Sb1 Te2 [P3̄m1, no. 164] by r2SCAN+rVV10 => unscreened Drude plasma energy 4.88 eV, lowest plasmon energy 6.62 eV, total solar absorptance of an opaque surface 43 %, luminous transmittance of a 10 nm thick film 15 %, width of the energy range where the principal components of Re ε differ in sign 0.00 eV, mean imaginary dielectric constant ε₂ due to interband transitions at wavelengths of 800 to 2500 nm 26
Al1 Ba2 Cu2 F12 [P1̄, no. 2] by HSE => calculated smallest direct band-gap energy Eg,dir 0.91 eV
Ba3MgRu2O9 [P63/mmc], 99Ru Mössbauer spectrum by r²SCAN => chemical isomer shift of Ru relative to ruthenium metal 0.04 mm/s, quadrupolar coupling constant at the Ru nucleus -0.06 mm/s, electric field gradient Vzz at Ru -0.76 ×10²¹ V/m², EFG asymmetry parameter η at the Ru site 0.00
C₉H₁₁NOS [P1̄, no. 2] by r2SCAN+rVV10 => me* 6.80 m_0
Ni3 Y2 [Immm, no. 71] by r²SCAN => mean Bader basin volume V_Bader of Y 15.8 Å^3, mean Bader basin volume V_Bader of Ni 18.3 Å^3
Ba2 Ca1 Np1 S6 [P2₁/c, no. 14] by r2SCAN+rVV10 => first-neighbor distance r(Np–S) 2.52 Å, first-neighbor distance r(Ca–S) 2.74 Å, first-neighbor distance r(Ba–S) 3.15 Å
Ag4 Ba1 Sb3 [P4/mmm, no. 123] by r2SCAN+rVV10 => average Bader charge of Ba 1.32 e, average Bader charge of Ag -0.07 e, average Bader charge of Sb -0.34 e
V5Mn [C2/m] by r²SCAN => electric field gradient Vzz at Mn 1.91 ×10²¹ V/m², EFG asymmetry parameter η at the Mn site 0.80, absolute value of eQV_zz/h at the manganese nucleus 15.3 MHz, highest nuclear quadrupole resonance frequency of manganese 4.17 MHz
Al1 O3 Ti1 [P1, no. 1] by r2SCAN+U shifted to the HSE06 gap => n at 589 nm along the indicatrix axis 46° from the crystallographic c axis 2.02, real part of the refractive index at 589 nm with the electric field 39° off the a axis 2.24, principal refractive index at 589 nm (3° from b) 2.59
Te2 Tl1 Y1 [R3̄m, no. 166] by r2SCAN+rVV10 => mh (∥ ab) 0.27 m_0, m*h,∥c 0.16 m_0
Bi2 Ni1 Zr6 [P6̄2m, no. 189] by r²SCAN => ε1 at 633 nm 3.9, imaginary part of the dielectric constant at a wavelength of 633 nm 20
Ca3 Cl8 Li2 [Cmce, no. 64] by r2SCAN+rVV10 => formation energy -2.56 eV/atom